compound	symmetry	system	method	empty surface states below conduction bottom [eV]	tensile surface stress averaged over directions [N/m]
barium yttrium iron oxide (Ba2YFe3O8)	No. 123	(102) surface plane, a half-occupied layer of FeO termination above Ba	r2SCAN+U	0.82	1.1
AgGeTaO5	C2/c	(110) surface, ending in O over AgGe	DFT (r2SCAN)	0.13	-0.8